Calculated properties

formula; case; theory; remark; net Bader charge of the reacting Si at the TS [e]; net Bader charge of the reacting Cl at the TS [e]
(101) face of α-cristobalite (SiO₂) bearing 4.9 single silanols (≡Si–OH) per square nanometre; "reaction O-SiHCl2* + H2 → O-SiH2Cl* + HCl (co-reactant's ligand exchange; following O-H* + SiHCl3 → O-SiHCl2* + HCl; the grafted Si is bonded to one O of the surface), computational cell spanning 1.63 nm^2"; r2SCAN+rVV10; charges from the smooth valence density; 2.88; -0.68